{"formula": "Nb2Ta6CN3", "sg": "P2/m", "case": "neutral Va_N (site 1 of 3), 24-atom supercell", "xc": "HSE06", "DOS within ~0.4 eV of E_F [states/eV per atom]": 0.403}
{"formula": "AlCu3Ni4", "sg": "Pmm2", "case": "neutral Ni_Al, 32-atom supercell", "xc": "HSEsol", "DOS within ~0.4 eV of E_F [states/eV per atom]": 0.498}